Pd2Si [P-62m], stoichiometric crystal / r²SCAN + transition-state theory with r²SCAN vibrations (remark: this method missed its lab check on diffusion in compounds; the vibrations may not be converged with the k-points; the crystal distorts easily, so it may depend on the cell; may be far off, as the crystal is nearly unstable; a lower path may exist) / prefactor of the net-transport (not tracer) diffusivity of Si (along c) 4e-09 cm²/s